Simulation summary

rVV10 run on TiSnSe4 [P2/m], sheet, 1 layer finished: ΔEf = -0.5 eV atom⁻¹
DFT (LDA) run on BiNbTe3Se [Pmn2_1] (remark: doubtful: it includes the strain energy of another functional's geometry) finished: ΔEf = -0.3 eV atom⁻¹
PET-OMAD-S (machine-learned potential) run on Ba6N2BiSb [P-6m2] finished: ΔEf = -0.9 eV atom⁻¹
PET-OMat-S+D3(BJ) (machine-learned potential) run on In3GaSe4 [Pm] finished: ΔEf = -0.5 eV atom⁻¹
DFT-PBE run on ordered Sn0.75Si0.25O2 [C2] (remark: doubtful) finished: ΔEf = -1.7 eV atom⁻¹
DFT-PBEsol run on LiBi [P4/mmm] finished: ΔEf = -0.4 eV atom⁻¹
MACE-MPA-0 (machine-learned potential) run on 1T-TiSe2 (remark: doubtful: it includes the strain energy of another functional's geometry) finished: ΔEf = -1.1 eV atom⁻¹
rSCAN run on BAlNP [Pmc21] (remark: doubtful: it includes the strain energy of another functional's geometry) finished: ΔEf = -0.7 eV atom⁻¹
MACE-MPA-0 (machine-learned potential) run on rock-salt CdO finished: ΔEf = -1.2 eV atom⁻¹ [measured: formation enthalpy -258.2 kJ/mol (fcc, 298 K)]
DFT-r2SCAN run on NaAu3 [Fm-3m] finished: ΔEf = -0.2 eV atom⁻¹
SevenNet-0 (machine-learned potential) run on AgBP2S6 [C2], sheet, 1 layer (remark: doubtful: it includes the strain energy of another functional's geometry) finished: ΔEf = -0.2 eV atom⁻¹
SevenNet-0 (machine-learned potential) run on AuCuSn2 [P3m1] finished: ΔEf = -0.1 eV atom⁻¹
DFT-PBE run on SrCaCrReO6 [F-43m] (remark: doubtful) finished: ΔEf = -2.3 eV atom⁻¹
DFT (LDA) run on CuSnO2 [P4mm], 2D slab, 1L (remark: doubtful: it includes the strain energy of another functional's geometry) finished: ΔEf = -0.9 eV atom⁻¹
PBE+D3 run on KTl2Bi [Fm-3m] (remark: doubtful: it includes the strain energy of another functional's geometry) finished: ΔEf = -0.2 eV atom⁻¹
SevenNet-l3i5+D3(BJ) (machine-learned potential) run on Os2P2NCl [Pc] finished: ΔEf = 0.1 eV atom⁻¹